α-Al2O3 [R-3c], N on O's site next to Zr on Al's site, in its lowest form at each charge by r²SCAN (remark: the supercell may bias an open shell's anisotropy; not checked against measurements) -> linear strain dependence of the formation energy under in-plane biaxial tension on (001), defect charge -1, Fermi level pinned at the valence band edge -526 meV/%, dE_f/dε for uniaxial stress ∥ [100] (ε > 0 in tension, q = -1, E$_{F}$ = E$_{VBM}$, min. over orientations) -202 meV/%, maximum strain derivative of the defect formation energy over orientations, uniaxial tension along [100], charge state -1, Fermi level at the VBM -158 meV/%
monoclinic HfO$_{2}$ [P2$_{1}$/c], complex formed by a Sn atom occupying a Hf lattice site and a Nb atom occupying a Hf lattice site (SnHf–NbHf), in its lowest form at each charge by DD-r2SCAN (remark: the supercell may bias an open shell's anisotropy; not checked against measurements) -> linear strain dependence of the formation energy under in-plane biaxial tension on (001), defect charge -2, Fermi level pinned at the valence band edge -272 meV/%, dE^f/dε under [100] uniaxial tension, charge state -2, E$_{F}$ = E$_{V}$ -183 meV/%